Simulation summary

PBEsol predicts that Mg6SSe2Te3 in Pm has an average volume per atom of 28.8 Å^3/atom. PBEsol predicts that Cs2NaGaI4 (cesium sodium gallium iodide) in P2/m has a polycrystalline shear wave velocity of 1.221 km/s and an elastic-constant Debye temperature TD of 115.8 K. r2SCAN+D3(BJ)-ATM predicts that Na2GeMoN4 in I-4 (+1.6% strain applied along the [001] axis) has a lowest zone-center optical phonon frequency (negative if imaginary) of 136.8 cm^-1, a mean high-frequency relative permittivity of 5.208, a zero-frequency electronic refractive index (directional average) of 2.282 and a Δn (ne − no) of 0.046. OFR2 gives MnCoRuSn in Pmmm a DOS within ~0.2 eV of EF of 0.619 states/eV per atom, an average Fermi velocity of 2.058 10⁵ m/s, a spin polarisation in the vicinity of the Fermi level of 59.57 % and a largest local spin magnetic moment μ_spin of 3.367 Bohr magnetons.